GGA-PBEsol predicts that the Σ33(118)[11̄0] symmetric tilt GB in fcc Cu (remark: the same calculation in r2SCAN missed its lab check; a lower structure may exist; may depend on the cell's size) has a GBE (grain boundary energy) of 0.713 J/m^2.
r2SCAN meta-GGA gives the [110]-axis ATGB with a 45.0° tilt angle and (2̄ 2 7)/(5̄ 5 3) boundary planes in CsCl-structure RuAl (remark: not checked against measurements; a lower structure may exist) a grain boundary energy (γgb) of 1.78 J/m^2.
RPBE predicts that the Σ77 (645)[11-2] symmetric tilt grain boundary in CsCl-type IrAl (remark: not checked against measurements) has a GBE (grain boundary energy) of 1.466 J/m^2.
GGA-PBEsol predicts that the Σ11(771̄)/(5̄5̄7)[11̄0] asymmetric tilt GB in fcc Al (remark: the same calculation in r2SCAN missed its lab check) has a GBE (grain boundary energy) of 0.462 J/m^2.
RPBE gives the Σ33 [11̄0] symmetrical tilt boundary on the (554) plane in b.c.c. niobium (remark: the same calculation in r2SCAN missed its lab check) a GBE (grain boundary energy) of 1.202 J/m^2.
RPBE gives the Σ77 (8-23)[11-2] symmetric tilt grain boundary in CsCl-type RhAl (remark: not checked against measurements) a GBE (grain boundary energy) of 1.430 J/m^2.
GGA-PBEsol predicts that the (224̄3) twin boundary of TaN in its WC-type structure (remark: not checked against measurements) has a GBE (grain boundary energy) of 3.470 J/m^2.
r2SCAN meta-GGA predicts that the Σ81 (778)[1-10] symmetric tilt grain boundary in bcc Ta (remark: this method missed its lab check; a lower structure may exist; may depend on the cell's size) has a GBE (grain boundary energy) of 1.344 J/m^2 and a grain boundary excess volume per unit area of 0.20 angstrom.
RPBE gives Σ3 [11̄0] asymmetric tilt grain boundary with (771)/(113) boundary planes in fcc Ir (remark: the same calculation in r2SCAN missed its lab check) a GBE (grain boundary energy) of 0.917 J/m^2.
GGA-PBEsol predicts that the Σ7 (21-30)[0001] symmetric tilt grain boundary in hcp Zr (remark: the same calculation in r2SCAN missed its lab check; a lower structure may exist; may depend on the cell's size) has a GBE (grain boundary energy) of 0.462 J/m^2.
RPBE predicts that the Σ13 (320)[001] symmetric tilt grain boundary in bcc Mo (remark: the same calculation in r2SCAN missed its lab check) has a GBE (grain boundary energy) of 1.726 J/m^2.
GGA-PBEsol gives the Σ29 (520)[001] symmetric tilt grain boundary in diamond-cubic Si (remark: not checked against measurements) a GBE (grain boundary energy) of 0.440 J/m^2.
RPBE gives the asymmetric 77° intergranular boundary (9 5̄ 4̄ 3̄)/(3̄ 8 5̄ 7̄) in Ru (hcp) (remark: not checked against measurements) a grain boundary energy (γgb) of 1.69 J/m^2.
r2SCAN meta-GGA gives Σ3 [11̄0] asymmetric tilt grain boundary with (557̄)/(1̄1̄3) boundary planes in fcc Ag (remark: this method missed its lab check; may depend on the cell's size) a GBE (grain boundary energy) of 0.374 J/m^2 and a grain boundary excess volume per unit area of 0.22 angstrom.
r2SCAN meta-GGA gives the Σ17 (223)[1-10] symmetric tilt grain boundary in rock-salt TiC (remark: not checked against measurements; a lower structure may exist) a grain boundary energy (γgb) of 2.057 J/m^2 and an interfacial excess volume per unit area of 0.27 angstrom.
RPBE gives the Σ59 (7-13)[11-2] symmetric tilt grain boundary in fluorite NiSi2 (remark: not checked against measurements) a GBE (grain boundary energy) of 0.905 J/m^2.